Computed values

| Compound | Symmetry | Method | Onset of direct absorption at 10 per μm [eV] |
|---|---|---|---|
| C18H11F | P2_1 | r2SCAN+rVV10 shifted to the HSE06 gap | 2.37 |
| AtBiO2Pb | I4mm | r2SCAN shifted to the HSE06 gap | 2.93 |
| Na2NbI6 | R-3 | r2SCAN+rVV10 shifted to the HSE06 gap | 2.37 |
| RbAgPuS3 | P21/m | r2SCAN+rVV10 shifted to the HSE06 gap | 1.72 |